{"formula": "barium copper indium phosphide (BaCuInP₂)", "sg": "C2/m", "xc": "r2SCAN meta-GGA", "nearest neighbours (Cu–P) [Å]": 2.42, "nearest neighbours (In–P) [Å]": 2.56, "nearest neighbours (Ba–P) [Å]": 3.16}
{"formula": "sodium bismuth tin sulfide (NaBiSnS₃)", "sg": "P2₁/m", "xc": "r²SCAN+rVV10", "calculated least direct gap with spin-orbit coupling [eV]": 1.28}
{"formula": "CaAg₂GeS₄", "sg": "I222", "xc": "r2SCAN meta-GGA", "nearest neighbours (Ge–S) [Å]": 2.22, "nearest neighbours (Ag–S) [Å]": 2.50, "nearest neighbours (Ca–S) [Å]": 2.90}
{"formula": "ScAuGe", "sg": "Pnma", "xc": "r2SCAN meta-GGA", "permittivity at 633 nm (ε1)": 9.8, "permittivity at 633 nm (ε2)": 27}
{"formula": "Ca3CuAl3Si2", "sg": "P-62m", "xc": "r2SCAN meta-GGA", "interband ε2 (0.5 eV)": 11, "interband ε2 (0.75 eV)": 13, "interband ε2 (1 eV)": 33, "interband ε2 (1.25 eV)": 38, "interband ε2 (1.5 eV)": 28, "interband ε2 (2 eV)": 27}
{"formula": "potassium cobalt hydride (K₃CoH₆)", "sg": "Pnma", "xc": "r2SCAN meta-GGA", "mean Bader basin volume (K) [Å³]": 22.1, "mean Bader basin volume (Co) [Å³]": 11.8, "mean Bader basin volume (H) [Å³]": 11.3}
{"formula": "CaAg(SeO₄)₂", "sg": "C2/m", "xc": "r2SCAN meta-GGA", "electron mass (at 2° from the normal to the bc plane) [m_e]": 13, "electron mass (along b) [m_e]": 22}
{"formula": "C₄H₅O₃F₃", "sg": "C2", "xc": "r²SCAN + SOC", "valence spin splitting [meV]": 0.00, "conduction spin splitting [meV]": 0.00}
{"formula": "anti-Th3P4-type Yb₄As₃", "xc": "r²SCAN+rVV10", "field gradient Vzz (As) [×10²¹ V/m²]": 5.84, "field gradient's asymmetry (As)": 0.00, "quadrupole coupling size (As) [MHz]": 43.9, "highest NQR line (As) [MHz]": 22.0}
{"formula": "intermetallic HfVCo", "sg": "Imma", "xc": "r2SCAN meta-GGA", "resistivity times mean free path along worst axis [×10⁻¹⁶ Ω m²]": 16.4}
{"formula": "rubidium thallium plutonium bromide (Rb₃Tl₃PuBr₈)", "sg": "R-3m", "xc": "r²SCAN+U", "field gradient Vzz (Rb) [×10²¹ V/m²]": -1.78, "field gradient's asymmetry (Rb)": 0.87, "quadrupole coupling size (Rb) [MHz]": 5.75, "highest NQR line (Rb) [MHz]": 3.22, "field gradient Vzz (Tl) [×10²¹ V/m²]": 3.33, "field gradient's asymmetry (Tl)": 0.27}
{"formula": "chromium nickel boride (CrNiB)", "sg": "C2/m", "xc": "r2SCAN meta-GGA", "largest spin moment within a sphere [μB]": 1.91}